Calculated properties

At the r²SCAN level, LaCrO4(OH) [P21/c] (remark: without LO-TO splitting) shows a highest optical phonon frequency at Γ of 3718 cm^-1.